Calculated properties

At the RPBE at r²SCAN's lattice level, a S_O-Al_Si pair in quartz (silicon dioxide) (P3_221, #154) (charge +3, C1 symmetry) (remark: the structure may be metastable in r2SCAN) shows a smallest bond length r(S–O) at the defect centre of 1.587 Å.